DFT results

Ta3W5 (space group Pmmm) by LDA → D(E) averaged from about 0.4 eV below to about 0.4 eV above E_F 0.516 states/eV per atom